According to HSE06, zirconium(IV) molybdate [Pmn21] has a theoretical electronic band gap of 4.86 eV. According to r2SCAN, CuIn4Nb5O20 [P-1] has a G-modulus of 69 GPa and a tensile modulus of 183 GPa. At the r2SCAN level, Pt2Si3 [R3m] shows a ρ_calc of 9.92 g/cm^3, an energy of cohesion of 5.42 eV per atom and a Fermi-level density of states of 0.358 per eV per atom. At the r2SCAN level, Lu2Mg7Sn [P4/mmm] shows a cell volume per atom of 23.7 Å^3/atom. According to r2SCAN, the (100) surface plane of half-Heusler MgPtSb has a surface energy σ of 1.13 J m-2. At the r2SCAN+D4 level, Al5SbSi2Te4 [C2/m] shows a K0 of 29 GPa. At the r2SCAN level, iron diboride [Cmcm] shows a ρ_calc of 6.09 g/cm^3, an energy of cohesion of 5.76 eV per atom and a Fermi-level density of states of 0.247 per eV per atom. At the r2SCAN level, the (1-10) surface plane of Cs8K4La4H3F21 [P-1] shows a surface energy σ of 0.25 J m-2. At the r2SCAN+rVV10 level, the (112) surface of Cu2InGaS4 [I-4] (remark: may be polar) shows a surface energy σ of 0.83 J m-2. According to r2SCAN, the (11-3) surface plane of Na2Ta5N8 [P2/m] has a work function Φ of 2.82 eV. At the r2SCAN level, Cu5Ge [C2/m] shows a G-modulus of 50 GPa and a tensile modulus of 135 GPa. According to r2SCAN+rVV10, the (0001) surface plane of Tl2ScSbSe4 [R-3m] has a surface energy σ of 0.33 J m-2. According to r2SCAN, NaNi2Si2 [I4/mmm] has a theoretical electronic band gap of 0.00 eV. According to r2SCAN, the (001) surface plane of Co2Si-type distrontium germanide has a surface energy σ of 0.57 J m-2. According to HSE06, Mg7Be16N15 [P-31m] has a theoretical electronic band gap of 2.28 eV. At the HSE06 level, Hg2Zn5Al2Se6S4 [P-4m2] shows a theoretical lowest direct bandgap of 1.61 eV and a theoretical band gap with SOC of 1.51 eV.